Simulation summary

Formula & Space group & System & Theory & Result \\
\hline
Li3CuHgZnSnSiS8 & P1 & (110) surface & r2SCAN meta-GGA & E$_{surf}$ 0.3 J/m^2 \\
TlHf$_2$S$_4$ & P2$_1$/m, No. 11 & - & r2SCAN meta-GGA & shear modulus of elasticity 21 GPa; E 55 GPa \\
ordered BeTe$_{0.5}$Se$_{0.5}$ & Pca2$_1$, No. 29 & - & HSE06 hybrid DFT & theoretical bandgap 3.3 eV \\
KScS2 & R-3m & - & r2SCAN meta-GGA & magnetic moment per atom 0.0 μB/atom \\